First-principles data

At the r2SCAN level, NiPd4Pt2 [Cmmm] shows a states at the Fermi level of 1.10 per eV per atom.
At the HSE06 level, C4H10O [No. 1] shows a computed band gap of 7.7 eV.